Computed values

crystal	symmetry	measured	theory	result
Ni2PtGa3	Cmmm	-	PBE	theoretical density 9.21 g/cm^3; E_compound − E_competing phases -3 meV per atom; cohesive energy per atom 4.30 eV/atom; density of states at the Fermi energy 0.39 per eV per atom
NbOBrCl	C2	-	vdW-DF-cx	theoretical density 4.30 g/cm^3
AgSnF5	I-4	-	r²SCAN+rVV10	theoretical density 4.94 g/cm^3; cohesive energy per atom 3.84 eV/atom
NaLiCdO2	P3m1	-	r2SCAN	theoretical density 4.69 g/cm^3; E_compound − E_competing phases 20 meV per atom; cohesive energy per atom 3.38 eV/atom
RbAgZnSb4	F222	-	r²SCAN+rVV10	theoretical density 5.47 g/cm^3; E_compound − E_competing phases 82 meV per atom; cohesive energy per atom 2.54 eV/atom; density of states at the Fermi energy 0.20 per eV per atom
LiSrSb	Pnma	-	r²SCAN+rVV10	theoretical density 4.41 g/cm^3; E_compound − E_competing phases -86 meV per atom; cohesive energy per atom 3.26 eV/atom
tantalum monocarbide	P63/mmc	TaC (B1, Fm-3m): cohesive energy 1635 kJ/mol; TaC (fcc, Fm-3m): density 14.5 g/cm³	r2SCAN	theoretical density 14.11 g/cm^3; E_compound − E_competing phases 50 meV per atom; cohesive energy per atom 8.42 eV/atom; density of states at the Fermi energy 0.20 per eV per atom
Rb2CaS2	Ibam	-	r²SCAN+rVV10	theoretical density 2.69 g/cm^3; E_compound − E_competing phases 84 meV per atom; cohesive energy per atom 3.65 eV/atom